Calculated properties

ωB97X-D3(BJ) gives gaseous MgCl(NEtMe) (name: chloro(ethylmethylamido)magnesium) a Mg-Cl internuclear distance of 2.187 Å, a Mg-N internuclear distance of 1.889 Å and a Cl–Mg–N angle of 177 degrees.